Calculations on Zr4Ru2NiGa (space group R-3m) with SevenNet-0 (machine-learned potential) yield a formation energy of -0.5 eV per atom.
With PET-OMat-S (machine-learned potential), we obtain for Ba8Cu3Au3Zn2 (space group Fmm2) (Fmm2 atomic arrangement with 25% mixed pairs) a formation energy of -0.3 eV per atom.
Calculations on Rb3K2AgSb2 (space group R-3m) with HSE06 yield a formation energy of -0.5 eV per atom.
With RPA@r²SCAN, we obtain for ScNbCN (space group P-6m2) a formation energy of -1.2 eV per atom.
With HSE06, we obtain for Na2GeBr3Cl2I (space group Cm) (remark: doubtful: it includes the strain energy of another functional's geometry) a formation energy of -1.1 eV per atom.
With HSE06, we obtain for Cd7BeS7Se (space group R3m) (remark: doubtful: it includes the strain energy of another functional's geometry) a formation energy of -0.7 eV per atom.
With vdW-DF-cx, we obtain for Ti3FeTe6 (space group R-3) (remark: doubtful: it includes the strain energy of another functional's geometry) a formation energy of -0.6 eV per atom.
Calculations on Cs4KCuO2Se (space group P4/mmm) with PBEsol yield a formation energy of -1.1 eV per atom.
Calculations on CuGa4AlTe8 (space group P-42m) with PBEsol yield a formation energy of -0.3 eV per atom.
Calculations on Ru3Mo3Ni2 (space group P4mm) with PBEsol yield a formation energy of 0.1 eV per atom.
Calculations on Ni4CuIn5 (space group P3m1) with r2SCAN yield a formation energy of 0.1 eV per atom.
Calculations on MgZn5S3Te3 (space group P3m1) with HSE06 (remark: doubtful: it includes the strain energy of another functional's geometry) yield a formation energy of -0.8 eV per atom.
Calculations on Pb5SnSe6 (space group C2/m) with r2SCAN yield a formation energy of -0.6 eV per atom.
Calculations on Sr2Mg2ZnIn3Si4 (space group Cm) with HSE06 yield a formation energy of -0.1 eV per atom.
Calculations on CoPtNi6Si8 (space group Pm) with AM05 (remark: doubtful: it includes the strain energy of another functional's geometry) yield a formation energy of -0.6 eV per atom.
With PBEsol, we obtain for cubic Ti3Sb a formation energy of -0.4 eV per atom.
Calculations on CaInAlSe4 (space group I-4) with SevenNet-0 (machine-learned potential) (remark: doubtful: it relaxed to a cell whose proportions differ from the given one's by over 8%) yield a formation energy of -1.0 eV per atom.
With MACE-MPA-0 (machine-learned potential), we obtain for V3Cr3Ge2 (space group R32) a formation energy of -0.3 eV per atom.
With r2SCAN, we obtain for HfRhNiZn (space group I-4m2) a formation energy of -0.6 eV per atom.
With r²SCAN+D3(BJ), we obtain for C6H3I2NTe3 (space group P-1) a formation energy of 0.3 eV per atom.
Calculations on Bi8TeSe3P2 (space group Pm) with rev-vdW-DF2 yield a formation energy of -0.1 eV per atom.
Calculations on MgCrCl6 (space group R-3) with r2SCAN (remark: doubtful: it includes the strain energy of another functional's geometry) yield a formation energy of -1.4 eV per atom.
Calculations on Sc2TeS (space group P4/mmm) with RPA@r²SCAN yield a formation energy of -1.5 eV per atom.
With vdW-DF-cx, we obtain for Zr6CuBi2 (space group P-62m) a formation energy of -0.3 eV per atom.
With optPBE-vdW, we obtain for ScAsS (space group P4/nmm) a formation energy of -1.4 eV per atom.
With r²SCAN+rVV10, we obtain for SnPt2S2Se4 (space group Cm) (remark: doubtful: it includes the strain energy of another functional's geometry) a formation energy of -0.5 eV per atom.
Calculations on ReMn2Ga (space group Fm-3m) with MACE-MPA-0 (machine-learned potential) yield a formation energy of 0.0 eV per atom.
Calculations on UIr2Si2 (space group P4/nmm) with PBEsol (remark: not the ground state) yield a formation energy of -0.8 eV per atom.
With vdW-DF2, we obtain for Mo2Ti2S3Te5 (space group P3m1) a formation energy of -0.6 eV per atom.
With r2SCAN, we obtain for NiPdSn2 (space group P21/m) a formation energy of -0.2 eV per atom.
With r²SCAN+D3(BJ), we obtain for Zr5S4Se6 (space group C2/m) a formation energy of -1.7 eV per atom.
Calculations on Fe5Ir (space group Amm2) with TM (remark: doubtful: it includes the strain energy of another functional's geometry) yield a formation energy of 0.1 eV per atom.